Simulation summary

monoclinic GdBiO₄ (No. 15), antimony at the bismuth position, substituted fraction x = 1/4
functional: DFT-PBEsol
computed largest energy gap near the Fermi level: 0.881 eV
computed electronic gap between occupied and empty levels: 0.740 eV

Ta3WRu2 (Imma), (001) surface, 6.7 Å film
functional: PET-OMAD-S (machine-learned potential)
surface energy per unit area: 3.01 J/m²

RbBaBr3 (Pmmn), (100) surface, 12.2 Å film
functional: PBEsol+D3(BJ)
electron affinity: 0.67 eV

rhombohedral Nb₆C₃N (No. 146), neutral niobium-site vacancy (site 1 of 2), 40 atoms per supercell
functional: vdW-DF-cx
density of states N(E) averaged over approximately EF ± 0.4 eV: 0.459 states/eV per atom

orthorhombic Au₄Al(010) surface (No. 65), slab thickness = 9.7 Å
functional: MS-B86bl
density of states N(E) averaged over approximately EF ± 0.2 eV: 0.324 states/eV per atom

tetragonal Pt₈Te (No. 139), neutral platinum-site vacancy (next to 11 Pt and 1 Te), 27-atom cell, Pt-rich growth conditions
functional: TM
remark: doubtful: it includes the strain energy of another functional's geometry
E_f: 1.29 eV

Cs3MoO3F3 (R3), W substituting for Mo, 1 in 4
functional: DFT-PBEsol
remark: doubtful: two programs disagree under PBEsol
ΔE_sub: -0.77 eV

orthorhombic BaInSb (No. 62), silicon at the antimony position, substituted fraction x = 1/8
functional: DFT-r2SCAN
computed electronic gap between occupied and empty levels: 0.000 eV

rhombohedral MgYRh₄Sb₂ (No. 166)
functional: MACE-MPA-0 (machine-learned potential)
bulk modulus K: 122 GPa

tetragonal bismuth oxytelluride (No. 139), indium at the bismuth position, In doping level: 25%
functional: DFT-PBEsol
density of states N(E) averaged over approximately EF ± 0.4 eV: 0.154 states/eV per atom

KCrOsO6 (P312), (11-20) surface, 10.2 Å film
functional: DFT-r2SCAN
remark: not the ground state
electron affinity: 5.73 eV

half-Heusler NbIrGe (No. 216), neutral germanium antisite on the niobium site, supercell size: 24 atoms, reference: pure elements
functional: DFT-PBEsol
E_f: 1.86 eV

orthorhombic Ti₃IrO (No. 63)
functional: DFT-PBEsol
density of states N(E) averaged over approximately EF ± 0.4 eV: 0.672 states/eV per atom
Hill shear modulus: 96.61 GPa
isotropic Young's modulus in the Voigt–Reuss–Hill (VRH) scheme: 251.5 GPa
νH: 0.302
polycrystalline longitudinal sound velocity: 6.184 km/s
vt (polycrystal): 3.295 km/s

LaRuSi2 (P21/m)
functional: DFT-r2SCAN
computed E_gap: 0.00 eV

tetragonal CuZrP₂(100) surface (No. 129), slab thickness = 5.3 Å
functional: MS-B86bl
electron work function: 4.43 eV

YbAl2 (Fd-3m)
functional: DFT-PBEsol
density of states N(E) averaged over approximately EF ± 0.4 eV: 3.282 states/eV per atom